Calculated properties

Task: estimate the optB88-vdW//r2SCAN+rVV10 result for the reaction Ru(PhEt)(Et-chd) → Ru(PhEt)* + Et-chd (Ru(PhEt)(Et-chd) = (1-ethyl-1,4-cyclohexadiene)(ethylbenzene)ruthenium) on Cl/Si(100)-(2×1) at one Cl per dimer atom (1.18 nm² supercell) (remark: r2SCAN+rVV10 missed its lab check on barriers; a lower path may exist; a spin crossing wasn't calculated; crowded by its periodic images).
Answer: TS energy relative to separated reactants 0.98 eV

Task: estimate the optB88-vdW//r2SCAN+rVV10 result for the reaction O-[C10H23Si]* + MoO2Cl2 → O-MoOCl2(O[C10H23Si])* at a full inhibitor layer of (dimethylamino)dimethyl(octyl)silane (bound by SiMe2(nOct)(NMe2) + H* → SiC10H23* + C2H7N; 2.7 per nm²) on amorphous Al2O3 with 7.2 OH per 100 Å² of surface (1.11 nm² supercell) (remark: not checked against measurements; an unconfirmed saddle; one patch of a glass that a learned potential made; the slab has a lower form).
Answer: TS energy relative to separated reactants 0.60 eV and activation barrier from the adsorbed state 1.42 eV

Task: estimate the optB88-vdW//r2SCAN+rVV10 result for the reaction [C8H17O3P]H* + HfCp(NMe2)3 → [C8H17O3P]Hf(C5H5)(NMe2)2* + HNMe2 (HfCp(NMe2)3 = (cyclopentadienyl)tris(dimethylamido)hafnium) at a full inhibitor layer of octylphosphonic acid (bound by OctPO3H2 → PC8H18O3* + ½ H2; 5.4 per nm²) on clean Cu(111) (1.48 nm² supercell) (remark: not checked against measurements; from a constrained structure, not a true saddle).
Answer: TS energy relative to separated reactants 10.59 eV and activation barrier from the adsorbed state 11.36 eV

Q: What does rev-vdW-DF2//r2SCAN+rVV10 give for the reaction O-H* + Hf(NMe2)4 → O-Hf(NMe2)3* + HNMe2 (Hf(NMe2)4 = tetrakis(dimethylamido)hafnium) at a full inhibitor layer of (dimethylamino)trimethylsilane (bound by SiMe3(NMe2) + H* → SiC3H9* + C2H7N; 2.5 per nm²), less one molecule per cell, on amorphous Si2N2O surface terminated with 1.7 NH2, 3.4 OH and 3.4 NH groups per nm² (1.18 nm² supercell) (remark: not checked against measurements; its edge-sharing tetrahedra may be unusually reactive; one patch of a glass that a learned potential made; the slab has a lower form)?
A: The TS energy relative to separated reactants is 0.02 eV, the activation barrier from the adsorbed state is 0.77 eV, the change in transition-state energy on inhibition, inhibited minus uninhibited, most favourable site on each surface is 1.16 eV, the adsorbed-product state energy with respect to the isolated reactants is -0.96 eV and the reaction energy including product desorption, relative to the separated reactants is -0.43 eV.

Task: estimate the r2SCAN+rVV10 result for the reaction Mo(CO)6 → Mo(CO)6* (between the inhibitors) at a full inhibitor layer of iodoethane (bound by EtI → C2H5* + I*; 2.6 per nm²), less one molecule per cell, on clean Mo(110) (1.54 nm² supercell) (remark: not checked against measurements; the inhibitors move aside, over an unknown barrier; the top is only an upper limit; the top may be a constrained point on the way into the layer).
Answer: TS energy relative to separated reactants -1.18 eV

Q: What does r2SCAN+rVV10 give for the reaction [C4H7O]* + Hf(NMe2)4 → NMe2* + [C4H7O]Hf(NMe2)3* (Hf(NMe2)4 = tetrakis(dimethylamido)hafnium) at a full inhibitor layer of butanal (bound by butanal → C4H7O* + ½ H2; 6.1 per nm²) on bare Co(0001) (1.47 nm² cell) (remark: not checked against measurements; from a constrained structure, not a true saddle)?
A: The TS energy relative to separated reactants is 6.20 eV and the activation barrier from the adsorbed state is 6.78 eV.

Task: estimate the optB88-vdW//r2SCAN+rVV10 result for the reaction O-H* + Ru(tmm)(CO)3 → O-Ru(CO)3(tmm·H)* (Ru(tmm)(CO)3 = tricarbonyl(trimethylenemethane)ruthenium) at a full inhibitor layer of pyridine (bound by pyridine → pyridine*; 1.9 per nm²), less one molecule per cell, on disordered RuO2 layer on Ru(0001), with 3.8 OH per nm² (a model of ruthenium's native oxide) (1.57 nm² cell) (remark: not checked against measurements; from a constrained structure, not a true saddle; its electronic state is in doubt; one patch of a glass that a learned potential made; the true top may be higher).
Answer: TS energy relative to separated reactants -0.27 eV and change in transition-state energy on inhibition, inhibited minus uninhibited, most favourable site on each surface -0.09 eV

Q: What does rev-vdW-DF2//r2SCAN+rVV10 give for the reaction [C8H17O3P]* + HfCl4 → Cl* + [C8H17O3P]HfCl3* at a full inhibitor layer of octylphosphonic acid (bound by OctPO3H2 + OH* → PC8H17O3* + H* + H2O; 5.0 per nm²) on amorphous HfO2 with 6.7 OH per nm² (1.19 nm² cell) (remark: not checked against measurements; one patch of a glass that a learned potential made; the reference layer relaxed to a lower form; the top may be a constrained point on the way into the layer)?
A: The TS energy relative to separated reactants is 1.77 eV and the activation barrier from the adsorbed state is 2.09 eV.